Calculated properties

formula  space group  case  method  mean atomic volume [Å3/atom]
InAl3P2SbAs  Amm2  -  HSE06  24
Cd1 K2 P2 Zn1  P-6m2, #187  -  MS2  26
Al2 Lu1 Si2  P-3m1, #164  +0.8% biaxial strain parallel to (0001)  r2SCAN  19
ordered AlAs0.5Sb0.5  P-4m2, #115  +2.4% biaxial strain parallel to (001)  r2SCANh  27
Hg1 Pb1 S2  P-4m2, #115  -  N12  30
Au1 Ta1  P4/mmm, #123  (3,3) superlattice  rMS-RPBEl  17
I4 Rb1 S1 Ta1  C2, #5  -  rVV10  37
Cu2FeBr4  I-42m  -  MACE-MPA-0 (machine-learned potential)  27